{"formula": "Cu8Au3", "sg": "C2/m, monoclinic", "case": "neutral missing gold atom (next to 12 Cu), 33-atom cell, Au-rich growth conditions", "xc": "PET-OMAD-S (machine-learned potential)", "defect formation enthalpy ΔHf [eV]": 1.61}